{"formula": "Sr2Cu3O5", "sg": "Cmmm", "case": "Rb substituting for Sr, 1 in 8", "xc": "DFT (PBEsol)", "substitution energy [eV]": 3.9}
{"formula": "La5P4S", "sg": "C2/m", "case": "As_{P} center (site 1 of 2), 1 of 12 replaced", "xc": "DFT (PBEsol)", "substitution energy [eV]": 0.1}
{"formula": "SnGe4SSe4", "sg": "R3m", "case": "Pb_{Sn} center, 1 of 4 replaced", "xc": "vdW-DF3-opt2", "remark": "doubtful: it includes the strain energy of another functional's geometry", "substitution energy [eV]": -0.1}
{"formula": "TaNb2SiC4", "sg": "P3m1", "case": "B_{C} center (next to 3 Nb and 1 Si), 1 of 16 replaced", "xc": "r2SCAN+SOC", "remark": "doubtful: it includes the strain energy of another functional's geometry", "substitution energy [eV]": 0.7}
{"formula": "hexagonal zinc telluride", "sg": "P63mc", "case": "Sn_{Zn} center, 1 of 18 replaced", "xc": "hybrid DFT (HSE06)", "substitution energy [eV]": 1.9}
{"formula": "TaWSSe3", "sg": "Cm", "case": "Br_{Se} center (site 1 of 6), 1 of 12 replaced", "xc": "SevenNet-l3i5 (machine-learned potential)", "remark": "doubtful: it includes the strain energy of another functional's geometry", "substitution energy [eV]": 0.1}
{"formula": "zeta′-Au5Sn", "case": "Ca_{Sn} center, 1 of 4 replaced", "xc": "DFT (r2SCAN)", "remark": "doubtful", "substitution energy [eV]": -2.1}
{"formula": "filled β-Mn-type Mo3Pd2N", "case": "C_{N} center, 1 of 4 replaced", "xc": "DFT (r2SCAN)", "substitution energy [eV]": 1.0}
{"formula": "Sr2CaTaO6", "sg": "P21/c", "case": "Y_{Ca} center, 1 of 4 replaced", "xc": "vdW-DF-cx", "remark": "doubtful: it includes the strain energy of another functional's geometry", "substitution energy [eV]": -3.8}
{"formula": "Mg2YAu", "sg": "F-43m", "case": "Sc substituting for Y, 1 in 8", "xc": "DFT (PBEsol)", "substitution energy [eV]": 0.1}
{"formula": "Heusler NbRu2Al", "case": "Pd_{Al} center, 1 of 8 replaced", "xc": "DFT (LDA)", "remark": "doubtful: it includes the strain energy of another functional's geometry", "substitution energy [eV]": 2.7}
{"formula": "La2Pt3Zn2", "sg": "P21/m", "case": "Au_{Zn} center, 1 of 8 replaced", "xc": "PET-OMAD-S (machine-learned potential)", "substitution energy [eV]": 0.2}